Relaxed structures from a DFT study of Al on C's site next to S on C's site in C (Fd-3m)

They can include metastable forms, forms that only their symmetry keeps from distorting, and reference structures, such as a clean host or a free molecule. Many lattices were held, and may come from another functional. Learned potentials proposed many of the starting structures, and made any amorphous part.

A supercell with the defect (1 Al, 214 C and 1 S atoms, net moment 1 μB), relaxed in HSE06:
216
Lattice="0 0 10.6793 0 -10.6793 0 10.6793 0 0" pbc="T T T"
C 4.156 -6.826 0.261
S 2.183 -4.853 0.269
C 0.438 -10.243 0.445
C 4.01 -10.233 0.442
C 7.573 -10.243 0.443
C 2.216 -8.472 0.444
C 5.821 -8.49 0.44
C 9.314 -8.486 0.443
C 0.361 -6.753 0.448
C 7.563 -6.679 0.442
C 5.802 -4.885 0.444
C 9.331 -4.901 0.445
C 0.41 -3.08 0.443
C 7.574 -3.107 0.444
C 4.083 -3.031 0.448
C 2.232 -1.321 0.445
C 5.816 -1.305 0.443
C 9.338 -1.328 0.444
C 3.111 -9.351 1.333
C 6.692 -9.362 1.33
C 10.208 -9.373 1.338
C 4.942 -7.611 1.297
C 8.443 -7.575 1.335
C 6.682 -5.781 1.333
C 10.206 -5.802 1.336
C 8.453 -4.004 1.336
C 3.133 -2.196 1.335
C 6.703 -2.198 1.338
C 10.215 -2.205 1.333
C 1.334 -0.443 1.336
C 4.905 -0.434 1.335
C 8.456 -0.446 1.335
C 1.27 -7.628 1.353
C 1.253 -3.923 1.377
C 4.958 -3.94 1.353
Al 3.302 -5.972 1.512
C 2.222 -10.238 2.229
C 5.79 -10.231 2.226
C 9.334 -10.247 2.227
C 0.401 -8.501 2.227
C 4 -8.465 2.219
C 7.562 -8.46 2.226
C 5.796 -6.669 2.219
C 9.327 -6.684 2.232
C 0.418 -4.906 2.237
C 7.568 -4.891 2.229
C 2.236 -3.087 2.237
C 5.831 -3.071 2.227
C 9.34 -3.111 2.226
C 0.442 -1.33 2.226
C 4.015 -1.318 2.232
C 7.577 -1.324 2.227
C 2.037 -6.822 2.36
C 4.153 -4.707 2.36
C 1.323 -9.362 3.124
C 4.894 -9.342 3.114
C 8.449 -9.349 3.117
C 6.672 -7.564 3.114
C 10.215 -7.576 3.123
C 8.448 -5.787 3.12
C 6.692 -3.993 3.123
C 10.222 -4.006 3.122
C 1.336 -2.212 3.122
C 4.906 -2.205 3.123
C 8.458 -2.221 3.119
C 3.117 -0.439 3.12
C 6.679 -0.44 3.117
C 10.23 -0.449 3.119
C 3.076 -7.608 3.154
C 1.285 -5.805 3.156
C 4.938 -5.746 3.154
C 3.136 -3.954 3.156
C 0.439 -10.244 4.011
C 4.005 -10.231 4.009
C 7.563 -10.233 4.006
C 2.218 -8.488 4.038
C 9.334 -8.461 4.009
C 5.78 -8.45 4.003
C 0.406 -6.675 4.039
C 3.997 -6.667 4.013
C 7.562 -6.675 4.01
C 2.223 -4.893 4.011
C 5.818 -4.888 4.038
C 9.337 -4.896 4.013
C 0.446 -3.116 4.007
C 4.005 -3.076 4.039
C 7.574 -3.109 4.011
C 2.226 -1.327 4.013
C 5.791 -1.325 4.009
C 9.346 -1.337 4.008
C 3.11 -9.357 4.911
C 6.672 -9.342 4.893
C 10.229 -9.35 4.896
C 1.324 -7.571 4.908
C 4.891 -7.56 4.894
C 8.448 -7.568 4.896
C 3.111 -5.781 4.901
C 6.688 -5.78 4.911
C 10.214 -5.789 4.914
C 1.335 -4.005 4.899
C 4.901 -3.994 4.908
C 8.458 -4.003 4.9
C 3.119 -2.205 4.914
C 6.68 -2.22 4.896
C 10.236 -2.227 4.897
C 1.333 -0.448 4.9
C 4.898 -0.438 4.896
C 8.455 -0.445 4.895
C 2.224 -10.242 5.788
C 5.786 -10.23 5.782
C 9.343 -10.238 5.785
C 0.437 -8.462 5.787
C 4.002 -8.453 5.787
C 7.56 -8.456 5.782
C 2.22 -6.675 5.79
C 5.783 -6.672 5.787
C 9.332 -6.677 5.79
C 0.441 -4.896 5.791
C 4.006 -4.889 5.79
C 7.572 -4.894 5.788
C 2.226 -3.111 5.791
C 5.792 -3.107 5.787
C 9.349 -3.115 5.787
C 0.446 -1.34 5.787
C 4.008 -1.323 5.79
C 7.568 -1.333 5.785
C 1.33 -9.354 6.67
C 4.896 -9.342 6.669
C 8.452 -9.348 6.672
C 3.11 -7.564 6.676
C 6.672 -7.566 6.669
C 10.225 -7.572 6.671
C 1.33 -5.787 6.679
C 4.894 -5.78 6.676
C 8.45 -5.787 6.669
C 3.117 -4 6.679
C 6.684 -4 6.67
C 10.236 -4.007 6.679
C 1.337 -2.226 6.679
C 4.903 -2.216 6.671
C 8.46 -2.225 6.674
C 3.117 -0.44 6.669
C 6.678 -0.442 6.671
C 10.234 -0.45 6.674
C 0.442 -10.24 7.561
C 4.007 -10.237 7.551
C 7.566 -10.235 7.561
C 2.219 -8.47 7.552
C 5.785 -8.455 7.556
C 9.34 -8.461 7.561
C 0.432 -6.685 7.555
C 4.001 -6.671 7.57
C 7.568 -6.677 7.552
C 2.224 -4.894 7.571
C 5.8 -4.889 7.552
C 9.33 -4.9 7.552
C 0.449 -3.119 7.574
C 4.016 -3.102 7.555
C 7.571 -3.112 7.561
C 2.23 -1.321 7.552
C 5.792 -1.33 7.561
C 9.348 -1.338 7.564
C 3.116 -9.364 8.432
C 10.227 -9.357 8.449
C 6.675 -9.344 8.448
C 1.32 -7.594 8.434
C 4.898 -7.568 8.442
C 8.445 -7.574 8.445
C 6.694 -5.786 8.432
C 10.196 -5.798 8.427
C 4.924 -3.99 8.433
C 8.455 -4.005 8.449
C 3.128 -2.186 8.427
C 6.687 -2.218 8.449
C 1.335 -0.445 8.449
C 4.905 -0.435 8.445
C 3.104 -5.773 8.468
C 1.345 -4.015 8.467
C 10.238 -2.229 8.457
C 8.457 -0.448 8.451
C 2.225 -10.238 9.337
C 5.793 -10.234 9.337
C 9.342 -10.242 9.341
C 0.429 -8.477 9.34
C 3.999 -8.49 9.308
C 7.564 -8.463 9.337
C 2.196 -6.721 9.322
C 5.82 -6.669 9.308
C 9.32 -6.693 9.336
C 0.381 -4.932 9.312
C 4.052 -4.865 9.322
C 7.569 -4.894 9.337
C 2.262 -3.051 9.312
C 5.807 -3.098 9.34
C 9.342 -3.116 9.341
C 0.446 -1.332 9.341
C 4.023 -1.311 9.336
C 7.572 -1.332 9.341
C 1.328 -9.356 10.231
C 4.902 -9.356 10.224
C 8.445 -9.36 10.231
C 3.124 -7.616 10.188
C 6.686 -7.571 10.224
C 10.182 -7.615 10.233
C 1.136 -5.951 10.152
C 4.946 -5.794 10.188
C 8.447 -5.791 10.23
C 6.687 -3.998 10.231
C 10.216 -4.013 10.232
C 3.281 -3.806 10.152
C 1.344 -2.206 10.232
C 4.946 -2.172 10.233
C 8.458 -2.223 10.232
C 3.122 -0.437 10.229
C 6.69 -0.435 10.231
C 10.233 -0.448 10.232
